Calculated properties

Compound  Symmetry  System  Method  Remark  Result
CaHgCl₂  R3̄m  under +2.25% shear between [0001] and [112̄0]  HLE16  -  mean electronic dielectric constant ε_∞ 2.589; static refractive index n(0) averaged over directions 1.609
Cs₂SCl₄Br₂  I4/mmm  -  r2SCAN+D3(BJ)-ATM  -  mean electronic dielectric constant ε_∞ 3.564; static refractive index n(0) averaged over directions 1.888; Δn (n_e − n_o) 0.116
Rb₃K₂AgO₂Te  P4̄m2  -  DFT (PBEsol)  -  mean electronic dielectric constant ε_∞ 3.489; static refractive index n(0) averaged over directions 1.868
Zr₂TiGeO₈  Pmmm  -  PBEsol+U  -  mean electronic dielectric constant ε_∞ 5.629; static refractive index n(0) averaged over directions 2.373
BaSrBi₂O₂Se₃  Cm  -  DFT (PBEsol)  doubtful  mean electronic dielectric constant ε_∞ 9.611; static refractive index n(0) averaged over directions 3.100
CdZn₅Te₆  P3m1  using the MgZn₅Te₆ cell parameters  DFT (PBEsol)  doubtful  mean electronic dielectric constant ε_∞ 8.999; static refractive index n(0) averaged over directions 3.000
Cs₂Ag₃H₅  C2/m  using the Cs₂Na₃H₅ cell parameters  DFT (PBEsol)  doubtful  mean electronic dielectric constant ε_∞ 6.338; static refractive index n(0) averaged over directions 2.518
CaGe4O9  C2  +1% biaxial strain in the (010) plane  r2SCAN+D3(BJ)-ATM  -  mean electronic dielectric constant ε_∞ 3.282; static refractive index n(0) averaged over directions 1.812
CaCl₄  P1̄  -  r2SCAN+D4  -  mean electronic dielectric constant ε_∞ 3.464; static refractive index n(0) averaged over directions 1.861
Li₅YO₄  C2/m  -  r2SCAN+D3(BJ)  -  mean electronic dielectric constant ε_∞ 3.209; static refractive index n(0) averaged over directions 1.791
Na₂InGaH₄  Amm2  uniaxial strain ∥ [001]: +2.4%  DFT (PBEsol)  doubtful: two programs disagree under PBEsol  mean electronic dielectric constant ε_∞ 7.440; static refractive index n(0) averaged over directions 2.728
K₃Ag₂AuCl₆  C2/m  -  HLE16  -  mean electronic dielectric constant ε_∞ 1.942; static refractive index n(0) averaged over directions 1.393